First-principles data

crystal  system  method  remark  harmonic O-H stretch wavenumber [cm-1]  O-H bond length [Å]  Bader charge of H [e]
interstitial H in amorphous In2O3 (in cells of 150 atoms)  charge +1 (hydroxyl), O–In bond lengths 2.15, 2.22 and 2.32 Å, H to next O 1.43 Å  r²SCAN  a learned potential made the glass; this method's wavenumbers just missed their lab check  2306  1.039  0.62
H interstitial in amorphous In-Nb-O (In:Nb = 5:1)  charge +1 (hydroxyl), O–In bond lengths 2.14, 2.16 and 2.39 Å, H to next O 1.96 Å  r²SCAN  a learned potential made the glass; this method's wavenumbers just missed their lab check  3405  0.981  0.59